First-principles data

Formula	Method	Remark	Result
In(101) on MoB2(10−14) (rhombohedral MoB2 structure)	r2SCAN+rVV10	-	interfacial work of separation 1.90 J m⁻²; work of adhesion (lesser of the work of separation and twice the metal surface energy) 1.03 J m⁻²; equilibrium contact angle 0 deg; interlayer distance at the interface 2.21 Å
perovskite SrBiO₃ (101̄) covered by B2 TiRe (110)	r2SCAN+rVV10	this method failed a lab check: work of separation	interfacial work of separation 3.97 J m⁻²
tetragonal SrHCl (001) covered by cubic TmMg (100)	r2SCAN+rVV10	this method failed a lab check: work of separation	interfacial work of separation 0.52 J m⁻²
rhombohedral KSmS₂ (101̄4) covered by monoclinic CuAl (112̄)	r2SCAN+rVV10	this method failed a lab check: work of separation	interfacial work of separation 0.95 J m⁻²
tetragonal TmOI (001) covered by cation-ordered rock-salt Li₃NbO₄ (100)	r2SCAN+rVV10	-	interfacial work of separation 0.26 J m⁻²; minimum atom–atom distance between film and substrate 3.49 Å; interface dipole potential step ΔV 0.19 eV
cubic Cs₂SnCl₆ (111) covered by cubic GeTe (111)	r2SCAN+rVV10	-	interfacial work of separation 0.19 J m⁻²; minimum atom–atom distance between film and substrate 3.44 Å; interface dipole potential step ΔV 0.35 eV
rhombohedral Sb₂Te₃ (0001) covered by trigonal Ni₂In₃ (0001)	r2SCAN+rVV10	this method failed a lab check: work of separation	interfacial work of separation 0.50 J m⁻²
trigonal HfS₂ (0001) covered by cubic ScF₃ (110)	r2SCAN+rVV10	-	interfacial work of separation 0.15 J m⁻²; minimum atom–atom distance between film and substrate 3.01 Å; interface dipole potential step ΔV 0.63 eV
rhombohedral CaGa₂As₂ (101̄4) covered by monoclinic NdSe₂ (102̄)	r2SCAN+rVV10	-	interfacial work of separation 0.83 J m⁻²; minimum atom–atom distance between film and substrate 2.42 Å; interface dipole potential step ΔV 1.41 eV
hexagonal Hf (0001) covered by hexagonal NbN (101̄1)	r2SCAN+rVV10	-	interfacial work of separation 3.98 J m⁻²; minimum atom–atom distance between film and substrate 2.28 Å; contact potential difference -1.04 eV
monoclinic ZrS₃ (001) covered by cubic Nb₃Al₂C (110)	r2SCAN+rVV10	this method failed a lab check: work of separation	interfacial work of separation 2.31 J m⁻²
post-perovskite CaPtO₃ (010) covered by orthorhombic SrH₂ (001)	r2SCAN+rVV10	-	interfacial work of separation 2.61 J m⁻²; minimum atom–atom distance between film and substrate 1.57 Å; interface dipole potential step ΔV -2.48 eV
Pm-3m ScPd3(110) on P63/mmc CaIn2P2(10-10)	r2SCAN+rVV10	this method failed a lab check: work of separation	interfacial work of separation 2.54 J m⁻²
trigonal Ni₂In₃ (0001) covered by C49 ZrSi₂ (010)	r2SCAN+rVV10	-	interfacial work of separation 2.39 J m⁻²; minimum atom–atom distance between film and substrate 2.73 Å; contact potential difference -0.22 eV
c-BN (100) covered by cubic PbTiO₃ (100)	r2SCAN+rVV10	-	interfacial work of separation 2.92 J m⁻²; minimum atom–atom distance between film and substrate 1.37 Å; interface dipole potential step ΔV -0.77 eV
Fd-3m C(100) on P-421m AgYTe2(001)	r2SCAN+rVV10	-	interfacial work of separation 1.09 J m⁻²; minimum atom–atom distance between film and substrate 2.23 Å; interface dipole potential step ΔV 1.02 eV
orthorhombic SiSe₂ (010) covered by β-YSF (101̄0)	r2SCAN+rVV10	-	interfacial work of separation 0.22 J m⁻²; minimum atom–atom distance between film and substrate 2.81 Å; interface dipole potential step ΔV 0.15 eV
HfO₂ (010) (Pbca) covered by orthorhombic GeS (001)	r2SCAN+rVV10	-	interfacial work of separation 0.51 J m⁻²; minimum atom–atom distance between film and substrate 2.16 Å; interface dipole potential step ΔV -0.27 eV
pyrochlore Gd₂Sn₂O₇ (110) covered by rhombohedral LaCuO₃ (112̄0)	r2SCAN+rVV10	this method failed a lab check: work of separation	interfacial work of separation 1.04 J m⁻²
Pnma LaYO3(110) on P63mc AlN(10-10)	r2SCAN+rVV10	-	interfacial work of separation 2.36 J m⁻²; minimum atom–atom distance between film and substrate 1.75 Å; interface dipole potential step ΔV -1.91 eV
antifluorite Mg₂Si (111) covered by fcc Pt (110)	r2SCAN+rVV10	this method failed a lab check: work of separation	interfacial work of separation 3.83 J m⁻²
tetragonal Ni₃P (110) covered by hexagonal Ru (101̄0)	r2SCAN+rVV10	-	interfacial work of separation 4.19 J m⁻²; minimum atom–atom distance between film and substrate 2.26 Å; contact potential difference -0.03 eV
V (110)/La₂O₃ (0001)	r2SCAN+rVV10	this method failed a lab check: a work of adhesion's change between two substrates	interfacial work of separation 1.99 J m⁻²; work of adhesion (lesser of the work of separation and twice the metal surface energy) 1.99 J m⁻²; equilibrium contact angle 109 deg
rhombohedral Sr₂NBr (101̄1) covered by hexagonal VP (101̄0)	r2SCAN+rVV10	this method failed a lab check: work of separation	interfacial work of separation 0.67 J m⁻²